Calculated properties

compound  symmetry  system  functional  remark  result
GaAs  -  C_{As}–V_{As} center, charge -1, spin 1/2, about C1 symmetry, nucleus: Ga with 3 As at 2.50 to 2.65 Å and 1 Ga at 2.84 Å, 3.51 Å from the atom with the most spin  PBEsol on HSE06 geometries  this charge is never the stable one  net spin on the atom (in its Voronoi cell) 0.046 electrons
monoclinic HfO2  P21/c  Al on Hf's site next to Nb on Hf's site, charge +1, spin 1/2, about C1 symmetry, nucleus: Al with 6 O at 1.84 to 2.09 Å, part of the defect, 2.07 Å from the atom with the most spin  DD-PBE0 on HSE06 geometries  a lower, rearranged state exists  net spin on the atom (in its Voronoi cell) -0.008 electrons
hexagonal La2O3  P-3m1  Y_{La}–V_{O} center, charge -1, spin 1/2, on the O site with 6 La at a mean 2.73 Å, about C1 symmetry, nucleus: La with 7 O at 2.31 to 2.77 Å, 3.96 Å from the atom with the most spin  hybrid DFT (HSE06)  this charge is never the stable one; the defect's images may have set the spin's place  net spin on the atom (in its Voronoi cell) 0.006 electrons; net d spin on the atom (in its PAW sphere) 0.003 electrons; net f spin on the atom (in its PAW sphere) 0.002 electrons
GaP  -  S_{P}–V_{Ga} center, charge 0, spin 1, about C3v symmetry, nucleus: Ga with 4 P at 2.36 to 2.38 Å, 2.36 Å from the atom with the most spin, mean of 6 alike  hybrid DFT (HSE06)  -  net spin on the atom (in its Voronoi cell) 0.018 electrons; net s spin on the atom (in its PAW sphere) -0.001 electrons; net p spin on the atom (in its PAW sphere) 0.009 electrons; net d spin on the atom (in its PAW sphere) 0.009 electrons
C-type Y2O3  -  Al_{Y}, charge +2, spin 1, on the Y site with 6 O at a mean 2.28 Å, about C2 symmetry, nucleus: Y with 6 O at 2.22 to 2.48 Å, 2.34 Å from the atom with the most spin, mean of 2 alike  hybrid DFT (HSE06)  -  net spin on the atom (in its Voronoi cell) -0.007 electrons; net s spin on the atom (in its PAW sphere) -0.001 electrons; net p spin on the atom (in its PAW sphere) -0.005 electrons; net d spin on the atom (in its PAW sphere) -0.007 electrons
zircon-type HfSiO4  -  Ge_{Hf}, charge +1, spin 1/2, about C1 symmetry, nucleus: Hf with 8 O at 2.06 to 2.37 Å, 2.16 Å from the atom with the most spin  DD-PBE0 on HSE06 geometries  -  net spin on the atom (in its Voronoi cell) -0.011 electrons
tetragonal SrTiO3  I4/mcm  Mn_{Ti}, charge -2, spin 5/2, about Ci symmetry, nucleus: Ti with 6 O at 1.81 to 2.03 Å, 3.88 Å from the atom with the most spin, mean of 4 alike  hybrid DFT (HSE06)  some of the distortion may be the host's own  net spin on the atom (in its Voronoi cell) 0.032 electrons; net s spin on the atom (in its PAW sphere) 0.001 electrons; net p spin on the atom (in its PAW sphere) 0.001 electrons; net d spin on the atom (in its PAW sphere) 0.033 electrons
zinc-blende Si0.5Ge0.5  -  Ni_{Si}, an ordered alloy, charge -2, spin 1, about C3v symmetry, nucleus: Si with 4 Ge at 2.38 to 2.41 Å, 4.02 Å from the atom with the most spin, mean of 3 alike  PBEsol on HSE06 geometries  not a gapped ground state in this method  net spin on the atom (in its Voronoi cell) 0.025 electrons